Simulation summary

At the r2SCAN+rVV10 level, rock salt GaN with In on 16.7% of the cation sites (stress-free, one quasi-random Ga40In8N48 cell) shows an average volume per cation of 19.82 Å³.

At the PBEsol on HSE06 geometries level, the zirconium interstitial (Zr_{i}) in diamond cubic elemental silicon [Fd-3m, cubic] (charge +2, spin 1, about C3v symmetry, nucleus: Si with 4 Si at 2.33 to 2.36 Å, 4.85 Å from the atom with the most spin, mean of 3 alike) (remark: the isotropic part lacks core polarization) shows a ²⁹Si isotropic hf coupling (Axx + Ayy + Azz)/3 of -7.82 MHz and a ²⁹Si anisotropic HFCC A_aniso (A∥ = A_iso + 2A_aniso) of -0.72 MHz.

At the DFT-r2SCAN level, a Ga atom (bonded to 5 O; 2.55 Å from the defect) at interstitial H (charge +1; as a hydroxyl; nearest metals Ga at 2.4 Å, Zn at 2.5 Å, Ga at 2.5 Å, Ga at 2.8 Å and In at 2.9 Å) in amorphous multicomponent oxide with In, Ga and Zn cations in a mole ratio of 2:2:1 (remark: not checked against measurements; a learned potential made the glass; includes a lasting rearrangement of the glass; without the cell's charged background, about 0.2 eV higher per unit of positive charge; with the core hole its sign may differ) shows a Ga 1s binding energy shift in the initial-state approximation, relative to the Ga mean in the pristine film of 0.12 eV and an initial-state Ga 1s core-level binding energy shift relative to the same atom in the defect-free structure of -0.27 eV.

At the ωB97M-V//ωB97X-D3(BJ) level, gaseous SnHF (name: fluorohydridotin) shows a Sn 5p character of the added electron's orbital in the geometry-optimised anion of 95 % and an excess-electron orbital RMS radius (optimised anion) of 2.2 Å.

According to harmonic transition-state theory on rev-vdW-DF2, the reaction SiN* → N* + Si* on Mo(110) (remark: this method missed its lab check on barriers) has a log10 of the rate constant of the forward reaction in s⁻¹ at 200 °C of 9.8, a log10 of the rate constant of the forward reaction in s⁻¹ at 300 °C of 10.4, a log10 of the rate constant of the forward reaction in s⁻¹ at 400 °C of 10.7 and a common logarithm of the rate constant of the back reaction in s⁻¹ per site, at 300 °C and unit coverages of 6.7.

At the RPBE level, Cl substituting for Ti at the coincidence interface of C54 TiSi2(001) with bcc Ta(110) (1 solute atom per 1.18 nm², 6:15 surface cell match, 10.7° rotation, Ta strained by 1.6% and 0.2%, a < b < c setting) (remark: the same calculation in r2SCAN missed its lab check; an idealized interface, with no sites tried inside the Ta; the conductor would break within itself first) shows a solute-induced change in the work of separation per solute atom in the Rice-Wang model, solute on the TiSi2 side after fracture (negative = embrittling) of -2.60 eV.

At the ωB97X-D3(BJ) level, the encounter complex for gas-phase formation of Nb(N(CH3)2)Br4 and SiH3Br from NbBr5 and SiH3N(CH3)2 by ligand exchange (total electron spin 0) shows a r(Si–Br) for the bond made in the reaction of 3.23 Å and a bond order (Mayer) of the Si–Br bond formed on going from reactants to products of 0.07.

At the transition-state theory on rev-vdW-DF2//r2SCAN+rVV10 level, the reaction butanal → C4H8O* (in which the surface's Si-N bond parts) on amorphous Si3N4 with 4.3×10¹⁴ cm⁻² NH2 and 4.3×10¹⁴ cm⁻² NH (cell footprint 1.16 nm², gas pressure set to 10 Pa) (remark: this method missed its lab check on sticking probabilities; its edge-sharing tetrahedra may be unusually reactive; one patch of a glass that a learned potential made; the slab has a lower form) shows an Arrhenius activation energy at 250 °C, relative to the adsorbed state of 0.75 eV, a base-10 logarithm of the unimolecular rate constant from the adsorbed state in s⁻¹ at 250 °C of 3.9, a decadic logarithm of the reverse reaction rate constant, k in s⁻¹, at 250 °C of -1.9 and a log10 of forward reaction events per site per second at 250 °C, disregarding the reverse reaction of -3.7.

According to r2SCAN+rVV10, the etch step (*O)3SiF + PF5(g) → (*O)2SiF2 + *OPF4 (PF5 breaking the Si-O back bond) on α-cristobalite SiO2(101) with 4.9 single silanols per nm² (1.63 nm² cell) has a dipole change Δμ per cell along the outward surface normal (adsorbed-product state minus starting surface) of -0.14 e Å.

At the r2SCAN on r2SCAN+rVV10 geometries level, the reaction Si-OH + HF → Si-F + H2O of one molecule with one Si-OH bond in amorphous SiO2 with one OH group to six Si (modelled as Si36O75H6) (at one 1.62 Å bond picked for a low transition state, with the attacked Si bonded to 4 O, and the leaving O to 1 H and 1 Si at an angle of 122° to the bond) (remark: barely checked against measurements; the glass is a bond-switching model; probably about 0.2 eV too low, to judge by coupled cluster on molecules; the highest of 2 saddles; counted from a lower form of the glass) shows a reaction barrier measured from the free molecule and the empty glass of 0.52 eV.

At the DFT-r2SCAN level, an extra F atom in amorphous WSi2 (in one cell, at the highest saddle of the easiest endless path, with nearby atoms Si 1.76, Si 1.98, W 2.45 Å away) (remark: a learned potential made the glass; no mode is imaginary here, as the unstable one also moves the host) shows a vibration frequency of the softest of the three fluorine modes in a static host of 95 cm⁻¹, a median of the three fluorine vibration frequencies in the frozen-host approximation of 269 cm⁻¹ and a ν_max of the three F modes (host fixed) of 347 cm⁻¹.

According to LC-ωPBE-D3(BJ)/SMD//B3LYP-D4, the Si–H bond-breaking reaction of Si(GeH3)(OH)2–H, a cluster model for SiGe, with OH⁻(aq) (1 M etchant, 3 more waters treated explicitly, associative channel, distinct from the lowest-lying path found) (remark: this method missed its lab check) has a ΔG‡ at 25 °C (maximum rise in G from the reactants or any prior minimum) of 50.5 kJ/mol.

According to DFT-PBEsol, zinc blende Al0.83Sc0.17N with Y on 8.33% of the cation sites (stress-free, one quasi-random Al36Sc8Y4N48 cell) (remark: not checked against measurements) has a relative energy (wurtzite phase = 0) of 85.6 meV per formula unit.

At the RPBE level, S at the coincidence-site-lattice interface Cu(111)/bcc Ta(110) (solute coverage 1 atom per 0.78 nm², 14:10 coincidence cell, 10.2° rotation, Ta strained 3.1% and -2.7%) (remark: the same calculation in r2SCAN missed its lab check; an idealized interface, with no sites tried inside the Ta; the conductor would break within itself first) shows a solute-induced change in the work of separation per solute atom in the Rice-Wang model, solute on the Ta side after fracture (negative = embrittling) of -2.30 eV.

According to DD-PBE0 on r2SCAN+rVV10 geometries, anatase TiO2 with 2 Nd for Ti and 1 O vacancy in 12 formula units (lowest arrangement found, stress-free, space group P1) (remark: not checked against measurements; the anatase cell is partly reconstructed; 4f levels left out) has a theoretical VBM–CBM gap of 4.62 eV.

According to r2SCAN+rVV10 on r2SCAN geometries, an extra Na atom in hydrogenated amorphous silicon carbide (SiC:H) with 42% H (charge +1, Fermi level at mid-gap, mean over cells' lowest sites) (remark: not checked against measurements; the glass is a bond-switching model) has an E_sol vs. bulk Na of -0.06 eV and a solution energy relative to an isolated Na atom of -1.19 eV.

At the CCSD(T)//ωB97X-D3(BJ) level, dissociative ionization of gaseous GaH3(PH3) into GaH2(PH3) + H⁺ + 2 e⁻ by electron impact (remark: not checked against measurements) shows an Eth (thermochemical, 0 K) of 17.05 eV.

At the r2SCAN + Boltzmann transport with a constant mean free path level, CaNi2Si2 [I4/mmm, tetragonal] (crystal structure from r2SCAN) (remark: this method missed its lab check; the bands' parts of the mean Hall coefficient nearly cancel, so unequal scattering could change even its sign) shows an ordinary Hall effect (OHE) coefficient in a weak a-axis magnetic field at 295 K (negative for electrons) of 0.223 ×10⁻¹⁰ m³/C, a low-field ordinary Hall coefficient RH at 295 K for B ∥ c of 0.935 ×10⁻¹⁰ m³/C and a low-field ordinary Hall constant at 295 K, averaged over field directions (positive if hole-like) of 0.461 ×10⁻¹⁰ m³/C.

At the DFT-r2SCAN level, an O vacancy in amorphous InGaZnO4 of low density (4.75 g/cm³) (168-atom sample no. 8, Fermi level at the conduction band minimum, against ½O2) (remark: a learned potential made the glass; not checked against measurements; corrected for the glass's own relaxation; a lower path may be missing) shows a formation plus migration energy for long-range diffusion, from the lowest-energy site, charge state +2 of 4.00 eV.

According to PBEsol ΔSCF on r2SCAN+rVV10 geometries, a C atom (in C12H30HfN3; bonded to 2 H, N and C; one of 5 alike) of the adsorbed product of the step O-H* + Hf(NEt2)4 → O-Hf(NEt2)3* + HNEt2 on hydroxylated monoclinic HfO2(-111), with 2.3 terminal OH and 2.3 bridging OH per nm² (coverage 0.76 per nm²) (remark: not checked against measurements; the product may have lower forms) has a core-level C 1s binding-energy shift (relative to C bonded to 2 H, N and C in gaseous Hf(NEt2)4) of -0.07 eV.

At the LAK on r2SCAN geometries level, an O atom (bonded to 2 In and 1 Ga; 3.27 Å from the defect) at interstitial H (charge -1; as a hydroxyl; nearest metals Ga at 2.5 Å, Ga at 2.5 Å, In at 2.5 Å, In at 2.6 Å and In at 2.7 Å) in amorphous indium gallium oxide with an atomic In:Ga ratio of 3:1 (remark: such values missed their lab check; a learned potential made the glass; metals trap two of the electrons, and in HSE06 such forms are almost never as stable as charge +1) shows a C_Q (e²qQ/h) of ¹⁷O of 3.69 MHz.

According to transition-state theory on rev-vdW-DF2//r2SCAN+rVV10, the reaction [C4H9S]* + HfCp(NMe2)3 → NMe2* + [C4H9S]Hf(C5H5)(NMe2)2 (HfCp(NMe2)3 = (cyclopentadienyl)tris(dimethylamido)hafnium) at a full inhibitor layer of butanethiol (bound by BuSH → C4H9S* + ½ H2; 5.7 per nm²), less one molecule per cell, on bare Ru(0001) (1.57 nm² cell, gas at 10 Pa) (remark: not checked against measurements; from a constrained structure, not a true saddle; the final products' energy is unknown; with estimated vibrations) has a log₁₀ of the net reaction rate per surface site (s⁻¹) at 150 °C, side reactions ignored of -62.4, a log₁₀ of the net reaction rate per surface site (s⁻¹) at 250 °C, side reactions ignored of -51.8 and a log₁₀ of the net reaction rate per surface site (s⁻¹) at 350 °C, side reactions ignored of -44.6.

At the CCSD(T)//ωB97X-D3(BJ) level, the electron-attachment-induced fragmentation of vapor-phase InF2I into InFI⁻ and neutral F (remark: not checked against measurements) shows an Eth (thermochemical, 0 K) of 1.20 eV.

According to DFT-r2SCAN, an O atom (bonded to 1 Ga and 2 Zn; 3.57 Å from the defect) at interstitial H (charge -1; as a hydroxyl; nearest metals Zn at 2.4 Å, Zn at 2.6 Å, Zn at 2.6 Å, Ga at 2.7 Å and In at 2.7 Å) in amorphous multicomponent oxide with In, Ga and Zn cations in a mole ratio of 1:1:4 (remark: such values missed their lab check; a learned potential made the glass; the structure isn't a minimum in HSE06; it may ionize in a larger cell; metals trap two of the electrons, and in HSE06 such forms are almost never as stable as charge +1) has a C_Q (e²qQ/h) of ¹⁷O of 4.91 MHz and a quadrupolar asymmetry parameter ηQ of 0.79.